According to LDA, Zr$_{3}$VC$_{4}$ (Pm$\bar{3}$m) (at the lattice parameters of Zr$_{3}$TaC$_{4}$) has a near-Fermi-level density of states (DOS, window half-width ≈ 0.2 eV) of 0.355 states/eV per atom and a maximum spin magnetic moment on a single atom of 0.000 μB.